Calculated properties

- Sc4MgC2Sb (P-6m2, no. 187): r2SCAN reflectance at a wavelength of 450 nm 43 %, reflectance at a wavelength of 550 nm 47 %, reflectance at a wavelength of 633 nm 50 %, reflectance at a wavelength of 650 nm 51 %
- CrSb2F (I4/mmm, no. 139): r2SCAN reflectance at a wavelength of 450 nm 56 %, reflectance at a wavelength of 550 nm 58 %, reflectance at a wavelength of 633 nm 59 %, reflectance at a wavelength of 650 nm 59 %
- Ca-Mg-Ga compound Ca3Mg3Ga8 (Immm, no. 71): r2SCAN reflectance at a wavelength of 450 nm 65 %, reflectance at a wavelength of 550 nm 61 %, reflectance at a wavelength of 633 nm 58 %, reflectance at a wavelength of 650 nm 58 %
- LaNi2Si3 (lanthanum nickel silicide) (I4/mmm, no. 139): r2SCAN reflectance at a wavelength of 450 nm 44 %, reflectance at a wavelength of 550 nm 44 %, reflectance at a wavelength of 633 nm 44 %, reflectance at a wavelength of 650 nm 45 %
- Ta-Pt-Cu-Zn compound TaPtCuZn (F-43m, no. 216): r2SCAN reflectance at a wavelength of 450 nm 47 %, reflectance at a wavelength of 550 nm 59 %, reflectance at a wavelength of 633 nm 53 %, reflectance at a wavelength of 650 nm 53 %
- hexagonal zirconium(II) oxide: r2SCAN reflectance at a wavelength of 450 nm 50 %, reflectance at a wavelength of 550 nm 61 %, reflectance at a wavelength of 633 nm 52 %, reflectance at a wavelength of 650 nm 51 %
- La4NBrCl4 (C2/m): r2SCAN+rVV10 reflectance at a wavelength of 450 nm 13 %, reflectance at a wavelength of 550 nm 27 %, reflectance at a wavelength of 633 nm 44 %, reflectance at a wavelength of 650 nm 43 %
- Hf-Ru-Al compound Hf2Ru3Al (P4/mmm, no. 123): r2SCAN reflectance at a wavelength of 450 nm 49 %, reflectance at a wavelength of 550 nm 47 %, reflectance at a wavelength of 633 nm 45 %, reflectance at a wavelength of 650 nm 45 %